Calculations on a neutral Zr antisite on the Hf site (site 1 of 2) in ordered Hf0.4Zr0.4Ti0.2Se2 in P3m1, #156 (relative to the pure elements, supercell of 45 atoms) with rev-vdW-DF2 (remark: doubtful: it includes the strain energy of another functional's geometry) yield an energy of formation of 0.04 eV.

With N12, we obtain for a (100)-oriented Br5 In1 Na4 surface in I4/m, #87 (14.4 Å slab) (remark: doubtful: it includes the strain energy of another functional's geometry) a surface energy γ of 0.12 J m-2.

With r²SCAN, we obtain for the (110) surface of Mg2ZrTi in P4mm (6.3 Å film) a surface energy γ of 1.38 J m-2.

Calculations on a (100)-oriented ordered Sr0.8Ca0.2S surface in I4/mmm, #139 (4.2 Å slab) with BLYP yield an E_vac − E_VBM of 4.47 eV.

Calculations on a (110)-oriented Ag1 Hf1 Pd2 surface in P4/mmm, #123 (12.0 Å slab) with N12 yield a calculated bandgap energy of 0.00 eV.

Calculations on Ca1 Mg6 Zn6 in P6/mmm, #191 with TASK yield a mean density of states in a window of roughly ±0.4 eV centred on E_F of 0.273 states/eV per atom.

Calculations on a (001)-oriented Mo1 O6 Sc2 surface in P4_2/mnm, #136 (9.3 Å slab) with PBEsol yield an E_vac − E_CBM of 2.87 eV.

Calculations on Hf at the La position (next to 8 Ag and 6 La) in Ag3 La5 in P4/mmm, #123 (1 out of 20) with HSE06 yield a mean density of states in a window of roughly ±0.4 eV centred on E_F of 0.961 states/eV per atom.

With AM05, we obtain for Cu1 Se1 Y2 in P2_1/m, #11 a mean density of states in a window of roughly ±0.4 eV centred on E_F of 0.674 states/eV per atom.

Calculations on TaCrFe2Ir12 in Pmm2 with PBEsol (remark: not the ground state) yield a mean density of states in a window of roughly ±0.4 eV centred on E_F of 0.902 states/eV per atom, a spin polarisation in the vicinity of the Fermi level of 11.20 %, a largest atomic spin magnetic moment of 2.752 μB and an E_mix (ref. CrFeIr6 and TaFeIr6, both Pmma) of 8.573 meV atom⁻¹.

Calculations on a (110) film of Ca2Pd3 (about 9 Å thick, with La for the outermost Ca) with r²SCAN yield a mean density of states in a window of roughly ±0.2 eV centred on E_F of 0.392 states/eV per atom.

With v2-sregTM, we obtain for C at the N position in ordered Hf0.5Zr0.5N in P-6m2, #187 (dopant: C, 12.5%) a mean density of states in a window of roughly ±0.4 eV centred on E_F of 0.244 states/eV per atom.

With r²SCAN, we obtain for Ga1 Mg1 in Cmcm, #63 a mean density of states in a window of roughly ±0.4 eV centred on E_F of 0.278 states/eV per atom.

Calculations on the (10-10) surface of Ti2Rh3Cu in P-3m1 (3.7 Å film) with PBEsol yield a mean density of states in a window of roughly ±0.2 eV centred on E_F of 0.961 states/eV per atom.

With PBEsol, we obtain for Al5 Ga2 P2 Sb6 Si1 in P1, #1 (far configuration) (remark: doubtful: the reference from which the result counts may be unsound) a binding energy E_b of the defect pair (negative for attraction) of -0.089 eV.

Calculations on Nb at the Ti position in As1 Co1 Ti1 in Pnma, #62 (1 out of 8) with PBEsol yield a mean density of states in a window of roughly ±0.4 eV centred on E_F of 0.614 states/eV per atom.

With r²SCAN, we obtain for Cd1 K1 Li1 O2 in C2/m, #12 an average electron effective mass of 0.40 m₀.

Calculations on Ag5 Pt7 in C2/m, #12 with HSE06 (remark: doubtful: it includes the strain energy of another functional's geometry) yield a formation energy of -0.05 eV/atom.

Calculations on FeOs2RuAl8 in Pm with HISS yield a mean density of states in a window of roughly ±0.4 eV centred on E_F of 0.147 states/eV per atom, a spin polarisation in the vicinity of the Fermi level of 12.06 % and a largest atomic spin magnetic moment of 2.696 μB.

With LDA, we obtain for a (100)-oriented In5 Ti2 surface in P4/mbm, #127 (5.0 Å slab) a mean density of states in a window of roughly ±0.2 eV centred on E_F of 1.364 states/eV per atom.

Calculations on a (010)-oriented Nb2 O8 Ru1 W1 surface in Cmmm, #65 (10.3 Å slab) with vdW-DF3-opt2 yield a mean density of states in a window of roughly ±0.2 eV centred on E_F of 0.583 states/eV per atom.

Calculations on Sr at the Bi position in alpha-BiFeO3 (1 out of 8) with PBEsol (remark: doubtful: the cell isn't fully relaxed) yield an energy of substitution of -3.73 eV.

Calculations on a (11-20)-oriented ordered In0.4Ga0.6As0.2Sb0.8 surface in R3m, #160 (6.6 Å slab) with r²SCAN yield an E_vac − E_VBM of 4.89 eV.

Calculations on a film with its surfaces parallel to the (100) planes of Co3 Fe1 Sc4 (approx. thickness: 9 Å, orientation: {110} (parent cubic basis), substitution: Ir for outermost Co) with HSE06 (remark: doubtful) yield a WF of 4.21 eV.